Calculated properties

Sr2Au3AlGe4 [P-4m2], +1.6% uniaxial strain along [001] by WC => density of states within about 0.2 eV of the Fermi energy 0.308 states/eV per atom
beta-lithium nitride, +1.5% shear deformation between [11-20] and [1-100] by hybrid DFT (HSE06) => m_e* 0.35 m_0